Simulation summary

r2SCAN+rVV10 run on triclinic C28H22N8O6 [#2] finished: effective mass of electrons at an angle of 10° to [1−11] = 9.9 m_e, electron effective mass at 16° from the a axis = 12 m_e, effective mass of electrons at an angle of 14° to [111] = 49 m_e
r2SCAN run on tetragonal LaAg2SnSi [#107] finished: imaginary part of the dielectric constant due to interband transitions at 0.5 eV = 9.1, imaginary part of the dielectric constant due to interband transitions at 0.75 eV = 36, imaginary part of the dielectric constant due to interband transitions at 1 eV = 36, imaginary part of the dielectric constant due to interband transitions at 1.25 eV = 25, imaginary part of the dielectric constant due to interband transitions at 1.5 eV = 18, imaginary part of the dielectric constant due to interband transitions at 2 eV = 17
r2SCAN run on LuAlB4 [Pbam] finished: shortest B–B distance = 1.71 Å, distance between the nearest aluminum and boron atoms = 2.26 Å, distance between the nearest lutetium and boron atoms = 2.58 Å
r2SCAN run on tetragonal YRh4Al8 [#139] finished: imaginary part of the dielectric constant due to interband transitions at 3 eV = 8.8, imaginary part of the dielectric constant due to interband transitions at 5 eV = 9.6
r2SCAN run on cubic WFe5 [#216] finished: net magnetic moment μ = 1.92 Bohr magnetons per atom
r2SCAN shifted to the HSE06 gap run on AgNO3 phase II finished: a-axis refractive index at 589 nm = 1.84, refractive index for 589 nm light polarised parallel to the b-axis = 1.79, real part of the refractive index for E ∥ c at 589 nm = 1.94 [experimental value: refractive index = 1.729 (at 589 nm), refractive index = 1.744 (293 K)]
r2SCAN run on tetragonal Sc3Hf2Si4 [#92] finished: volume per atom = 18.4 Å³/atom
r2SCAN+rVV10 shifted to the HSE06 gap run on monoclinic C7H5BrN2 [#14] finished: direct-transition absorption onset at α = 1 × 10⁴ cm⁻¹ = 4.04 eV, calculated absorption edge offset above E_g = 0.06 eV, direct-transition absorption onset at α = 10 × 10⁴ cm⁻¹ = 4.10 eV, absorption coefficient at 589 nm from direct transitions = 0.00 per μm, theoretical maximum power conversion efficiency of a 0.5 μm thick solar cell from direct absorption = 0.0 %